Simulation summary

Mn2PtPd(110) slab (#47), 8.9 Å thick film by GGA-PBEsol (remark: not the ground state; doubtful: differences from other cells or methods may come from unequal k-meshes, smearings or other settings) => largest single-site spin moment (m_max) 3.912 μ_B
CaSb2F12 (#5), freestanding sheet, 1-layer slab by r²SCAN+D4 => hole conductivity effective mass (directional harmonic mean) 5.596 m_0
Ca4GeS5, (100)-cut slab, roughly 9 angstroms thick, using the ordered phase's crystallographic axes, outermost calcium atoms replaced by cadmium by TM => electron affinity 3.63 eV
TaFeTe2 (#156) by HSEsol => largest single-site spin moment (m_max) 1.759 μ_B